Simulation summary

Crystal	Symmetry	Theory	Lattice parameter along the a axis [Å]	ρ_calc [g/cc]	Average nearest-neighbour interatomic distance [Å]
CdZrO3	Pm-3m, cubic	r2SCAN meta-GGA	4.104	6.047	2.222